Within r²SCAN, the Ga2IrTi5 (100) surface [I4/mmm] (film 6.8 angstroms in thickness) is found to have a work function of 4.51 eV.
the GaAgSr2 (110) surface [P4/mmm] (film 5.4 angstroms in thickness) was studied in AM05, where its work function equals 1.46 eV.
The (110) surface of orthorhombic NiGe [Pnma] (5.8 Å film) was studied in BEEF-vdW, where its work function equals 4.68 eV.
the NbZr4N4 (100) surface [I4/m] (film 3.5 angstroms in thickness) was studied in GGA-PBEsol, where its work function equals 2.94 eV.
the SnInZr (001) surface [Cmcm] (film 10.4 angstroms in thickness) was studied in r²SCAN, where its work function equals 4.10 eV.
the erbium manganite (100) surface [Pnma] (film 8.2 angstroms in thickness) was studied in GGA-PBEsol (remark: doubtful), where its work function equals 4.41 eV.
the Al2CuAu4Mg (10-10) surface [R-3m] (film 6.4 angstroms in thickness) was studied in r²SCAN (remark: doubtful: the cells may differ in a second way, such as a distortion that only some of them made, so their differences needn't come from the stated change), where its work function equals 4.45 eV.
Within LDA, the AlZnLa (100) surface [C2/m] (film 7.6 angstroms in thickness) is found to have a work function of 4.20 eV.
A (10-10) surface slab of AlZr6As2 (around 13 Å in thickness, indices relative to the ordered structure's axes) was studied in r²SCAN, where its work function equals 3.54 eV.
the InAg3Ba (100) surface [I4mm] (film 7.5 angstroms in thickness) was studied in r²SCAN, where its work function equals 3.52 eV.
Within r²SCAN, the (100) surface of BaMg2Sn2 [P4/nmm] (9.7 Å film) is found to have a work function of 3.51 eV.
Within r2SCAN+SOC, the (100) surface of YAu [Cmcm] (9.2 Å film) is found to have a work function of 3.21 eV.
Within GGA-PBEsol, the V4N2PAs (11-20) surface [P-6m2] (film 7.5 angstroms in thickness) is found to have a work function of 4.52 eV.
Within r²SCAN, the Cu3Ag (11-20) surface [R-3m] (film 6.6 angstroms in thickness) is found to have a work function of 4.26 eV.
Within GGA-PBEsol, the PdTa5 (110) surface [P4/mmm] (film 4.6 angstroms in thickness) is found to have a work function of 4.66 eV.
A (100) surface slab of BiHfMg (approximately 11 Å in thickness, {110}-oriented in the parent tetragonal frame, mercury in place of the outermost magnesium) was studied in BLYP, where its work function equals 3.85 eV.
The (11-20) surface of TiVInC [P63mc] (6.1 Å film) was studied in r²SCAN, where its work function equals 3.68 eV.
Within HSE, the Co3Mn3Si2 (11-20) surface [R3m] (film 7.9 angstroms in thickness) is found to have a work function of 4.35 eV.
The (10-10) surface of Ni3Au2CuSn6 [P-3m1] (7.0 Å film) was studied in HSE, where its work function equals 4.18 eV.
A (110) surface slab of RuZr3O (thickness: approx. 9 Å, indexing: ordered cell, substitution: Sn for outermost Zr) was studied in r²SCAN, where its work function equals 4.38 eV.
Within PBEsol+D3(BJ), the Ga2Mg (110) surface [I4/mmm] (film 6.4 angstroms in thickness) is found to have a work function of 3.94 eV.
the In3ZrHf2 (010) surface [Cmmm] (film 13.1 angstroms in thickness) was studied in optB88-vdW, where its work function equals 4.14 eV.
Within LDA, the ZnRh2Y2 (010) surface [Immm] (film 11.6 angstroms in thickness) is found to have a work function of 3.35 eV.
Within HSE, the Ga2Co4Mn2C (101) surface [I4/mmm] (film 8.4 angstroms in thickness) (remark: doubtful) is found to have a work function of 4.52 eV.
Within GGA-PBEsol, the InPd (001) surface [P213] (film 7.8 angstroms in thickness) is found to have a work function of 4.44 eV.
the SnFe8 (101) surface [I4/mmm] (film 12.9 angstroms in thickness) was studied in HSE, where its work function equals 3.76 eV.
Within r2SCAN+SOC, the (001) surface of Ta2Mo2C3 [C2/m] (10.4 Å film) is found to have a work function of 3.87 eV.
The (100) surface of CaZn2Si2 [I4/mmm] (6.3 Å film) was studied in GGA-PBEsol, where its work function equals 4.15 eV.
the AuPtRh2Mg4 (10-10) surface [R-3m] (film 3.8 angstroms in thickness) was studied in HSE, where its work function equals 3.74 eV.
The (001) surface of Al [P4132] (5.2 Å film) was studied in HSE, where its work function equals 4.27 eV. In the lab, Al (fcc, Fm-3m) shows a work function of 4.41 eV ((001) face).
Within v2-sregTM, the ordered MnAs0.5Sb0.5 (11-20) surface [P-6m2] (film 5.6 angstroms in thickness) is found to have a work function of 4.56 eV.
Within HSE12s, the FeNi3 (11-20) surface [R-3m] (film 4.9 angstroms in thickness) (remark: doubtful) is found to have a work function of 4.15 eV.